compound; symmetry; system; method; remark; result
CdHg4Zn2Te7; Imm2; Bi on the Te site (site 3 of 7), 1/14 substitution; r2SCAN; -; calculated electronic gap between occupied and empty levels 0.000 eV
InSiTe3; P-31m; S on the Si site, 1/6 substitution; SCAN+rVV10; -; calculated electronic gap between occupied and empty levels 0.159 eV
AsOF; P21/c; Mg on the As site, 1/8 substitution; GW (G0W0 from r2SCAN); -; calculated electronic gap between occupied and empty levels 3.227 eV
stannite-type silver zinc tin sulfide; -; Pd on the Sn site, 1/4 substitution; r2SCAN; -; calculated electronic gap between occupied and empty levels 0.000 eV
MgB7; Imma; Ba substituting for Mg (12-fold site), 1 in 4; r2SCAN+D3(BJ)+SOC; -; calculated electronic gap between occupied and empty levels 0.000 eV
delafossite copper indium oxide; -; Ir on the Cu site, 1/13 substitution; rMS-RPBEl; -; calculated electronic gap between occupied and empty levels 0.025 eV
Cd2OS; P3m1; neutral vacant Cd site (next to 1 O), 36-atom supercell; AM05; -; calculated electronic gap between occupied and empty levels 0.000 eV
ramsdellite TiO2; Pnma; Rh substituting for Ti, 1 in 8; HSE06; -; "calculated electronic gap between occupied and empty levels 1.835 eV; net spin magnetisation per cell 1 μ_B; maximum spin magnetic moment on a single atom 0.618 μ_B"
KNaAl2Si2; P4mm; Ge on the Al site, 1/16 substitution; AM05; -; calculated electronic gap between occupied and empty levels 0.000 eV
SbSe; P-3m1; Cl on the Se site (site 3 of 3), 1/24 substitution; PBEsol+D3(BJ); -; calculated electronic gap between occupied and empty levels 0.000 eV
Hg2Ge2P3As; C2; -; TM; -; calculated electronic gap between occupied and empty levels 0.029 eV
Sn4Ge3Si9; Pm; -; vdW-DF2; -; calculated electronic gap between occupied and empty levels 0.061 eV
SrCu2B2O6; I4/mcm; -; HSEsol; not the ground state; "calculated electronic gap between occupied and empty levels 3.191 eV; maximum spin magnetic moment on a single atom 0.701 μ_B"
ScInCrF6; C2; neutral F self-interstitial, 27-atom supercell; LDA; -; calculated electronic gap between occupied and empty levels 0.325 eV
InGaSeTe; R3m; neutral vacant In site (next to 1 Ga and 3 Te), 32-atom supercell; HSE06+D3(BJ); -; calculated electronic gap between occupied and empty levels 0.000 eV
Cu2HgSnS4; I-42m; Ga on the Sn site, 1/4 substitution; SG4; -; calculated electronic gap between occupied and empty levels 0.000 eV
shandite (Ni3Pb2S2); -; neutral vacant S site, 28-atom supercell; mBEEF; -; calculated electronic gap between occupied and empty levels 0.000 eV
Al6NAsSb4; C2; Te on the Sb site (site 1 of 4), Te doping level: 12.5%; r2SCAN+D3(BJ)-ATM; -; calculated electronic gap between occupied and empty levels 0.000 eV
BaZnOS; Pca21; neutral Ba vacancy, 32-atom cell; r2SCAN; doubtful; calculated electronic gap between occupied and empty levels 0.077 eV
Sn7Ge6Si3; Pm; -; HSE06; -; calculated electronic gap between occupied and empty levels 0.000 eV
MgYHgTl; F-43m; -; WC; -; calculated electronic gap between occupied and empty levels 0.000 eV
In2PbF4; -; neutral Pb antisite on the In site in a sheet, 28-atom supercell; HISS; -; "calculated electronic gap between occupied and empty levels 0.000 eV; maximum spin magnetic moment on a single atom 0.107 μ_B"
Bi3TaO7; C2221; Mo on the Ta site, 1/4 substitution; HSE06; -; "calculated electronic gap between occupied and empty levels 1.714 eV; net spin magnetisation per cell 1 μ_B"
BaCu3O4; Cmmm; Ge on the Cu site (site 2 of 2), 1/12 substitution; r2SCAN; doubtful: the moment doesn't fit the electron count, so bands are partly filled on this k-mesh; calculated electronic gap between occupied and empty levels 0.000 eV
MgAg2MnO4; P2/m; neutral vacant Ag site (site 1 of 2), 32-atom supercell; SCAN0; -; "calculated electronic gap between occupied and empty levels 0.000 eV; net spin magnetisation per cell 11 μ_B; maximum spin magnetic moment on a single atom 3.010 μ_B"
In8PAs6Sb; Cm; neutral In antisite on the As site (site 3 of 6), 32-atom supercell; r2SCAN+D4; -; calculated electronic gap between occupied and empty levels 0.000 eV
GeSi5; R3; neutral interstitial H, 48-atom supercell; LDA; -; calculated electronic gap between occupied and empty levels 0.000 eV
1T-titanium disulfide; -; Pb on the Ti site, 1/9 substitution; LDA; -; calculated electronic gap between occupied and empty levels 0.000 eV
B1 lead sulfide; -; -; LDA; -; calculated electronic gap between occupied and empty levels 0.000 eV
AgSnAsTe3; P21/m; Si substituting for As, 25% Si; SCAN+rVV10; -; calculated electronic gap between occupied and empty levels 0.000 eV
rocksaline MgMoN2; -; Ge on the N site, 1/16 substitution; rev-vdW-DF2; -; calculated electronic gap between occupied and empty levels 0.000 eV
4H-silicon carbide; -; neutral interstitial Co, 72-atom supercell; HSE06; -; "calculated electronic gap between occupied and empty levels 1.531 eV; net spin magnetisation per cell 1 μ_B; maximum spin magnetic moment on a single atom 0.844 μ_B"